Li₃Tb₂ErSe₆ (space group C2/m, monoclinic) / r2SCAN shifted to the HSE06 gap / long-wavelength refractive index 2.47 / optical dielectric constant 6.11 / n at 589 nm 2.64 / Δn (long-wavelength limit) 0.110 / 589 nm birefringence 0.150 / E_onset (direct absorption, α = 1/μm) 3.49 eV
BP2H5 (space group P1) / r2SCAN+rVV10 shifted to the HSE06 gap / long-wavelength refractive index 1.99 / optical dielectric constant 3.94 / n at 589 nm 2.05 / Δn (long-wavelength limit) 0.210 / 589 nm birefringence 0.248 / νd 23
C₁₇H₁₆F₂O₂ (space group P-1, triclinic) / r2SCAN+rVV10 shifted to the HSE06 gap / long-wavelength refractive index 1.72 / optical dielectric constant 2.94 / n at 589 nm 1.76 / Δn (long-wavelength limit) 0.324 / 589 nm birefringence 0.375 / νd 22
Ca₂EuRuO₆ (space group Pc, monoclinic) / r2SCAN shifted to the HSE06 gap / long-wavelength refractive index 2.26 / optical dielectric constant 5.10 / n at 589 nm 2.52 / Δn (long-wavelength limit) 0.075 / 589 nm birefringence 0.159 / E_onset (direct absorption, α = 1/μm) 2.50 eV
Cs₂UO₂Cl₄ (space group C2/m, monoclinic) / r2SCAN shifted to the HSE06 gap + SOC / long-wavelength refractive index 1.72 / optical dielectric constant 2.95 / n at 589 nm 1.75 / Δn (long-wavelength limit) 0.022 / 589 nm birefringence 0.038 / νd 34; vs measured: refractive index 1.608 (at 589 nm, least principal value)
CeHfTi2O8 (space group I-4) / r2SCAN shifted to the HSE06 gap / long-wavelength refractive index 2.28 / optical dielectric constant 5.19 / n at 589 nm 2.37 / Δn (long-wavelength limit) 0.101 / 589 nm birefringence 0.110 / νd 18
LaAlO3 (space group C2/c) / r2SCAN shifted to the HSE06 gap / long-wavelength refractive index 1.81 / optical dielectric constant 3.29 / n at 589 nm 1.84 / Δn (long-wavelength limit) 0.082 / 589 nm birefringence 0.086 / νd 48; vs measured: LaAlO3 (R-3c): refractive index 2 (single crystal, at 611 nm); LaAlO3 (phase not stated): electronic permittivity 4
MgRu₂O₆ (space group P-31m, trigonal) / r2SCAN shifted to the HSE06 gap / long-wavelength refractive index 2.77 / optical dielectric constant 7.67 / n at 589 nm 3.47 / Δn (long-wavelength limit) 0.276 / 589 nm birefringence 0.231 / E_onset (direct absorption, α = 1/μm) 2.02 eV
Li₃At₂Cl (space group Imm2, orthorhombic) / r2SCAN shifted to the HSE06 gap + SOC / long-wavelength refractive index 1.89 / optical dielectric constant 3.57 / n at 589 nm 1.95 / Δn (long-wavelength limit) 0.011 / 589 nm birefringence 0.013 / νd 18
ScSI (space group Pmmn) / r2SCAN+rVV10 shifted to the HSE06 gap / long-wavelength refractive index 2.37 / optical dielectric constant 5.61 / n at 589 nm 2.56 / Δn (long-wavelength limit) 0.137 / 589 nm birefringence 0.197 / E_onset (direct absorption, α = 1/μm) 2.85 eV
BiAl(BO₃)₂ (space group C2, monoclinic) / r2SCAN shifted to the HSE06 gap / long-wavelength refractive index 1.72 / optical dielectric constant 2.96 / n at 589 nm 1.74 / Δn (long-wavelength limit) 0.104 / 589 nm birefringence 0.110 / νd 41
K₂IrF₆ (space group P-3m1, trigonal) / r2SCAN shifted to the HSE06 gap / long-wavelength refractive index 1.59 / optical dielectric constant 2.53 / n at 589 nm 1.64 / Δn (long-wavelength limit) 0.047 / 589 nm birefringence 0.132 / E_onset (direct absorption, α = 1/μm) 2.21 eV
CsHfS₃ (space group C2/c, monoclinic) / r2SCAN+rVV10 shifted to the HSE06 gap / long-wavelength refractive index 2.22 / optical dielectric constant 4.94 / n at 589 nm 2.36 / Δn (long-wavelength limit) 0.173 / 589 nm birefringence 0.251 / E_onset (direct absorption, α = 1/μm) 2.78 eV
Ag₅CoF₈ (space group I-4, tetragonal) / r2SCAN+U shifted to the HSE06 gap / long-wavelength refractive index 2.16 / optical dielectric constant 4.65 / Δn (long-wavelength limit) 0.345 / 589 nm birefringence 0.253 / E_onset (direct absorption, α = 1/μm) 1.45 eV / calculated onset–gap separation (E_onset − E_gap) 0.01 eV
ordered CeI₀.₅Cl₂.₅ (space group Pm, monoclinic) / r2SCAN+U shifted to the HSE06 gap / long-wavelength refractive index 1.87 / optical dielectric constant 3.50 / n at 589 nm 1.90 / Δn (long-wavelength limit) 0.059 / 589 nm birefringence 0.064 / νd 40
CaSn₂O₄ (space group Imma, orthorhombic) / r2SCAN shifted to the HSE06 gap / long-wavelength refractive index 2.14 / optical dielectric constant 4.59 / n at 589 nm 2.30 / Δn (long-wavelength limit) 0.077 / 589 nm birefringence 0.134 / E_onset (direct absorption, α = 1/μm) 2.70 eV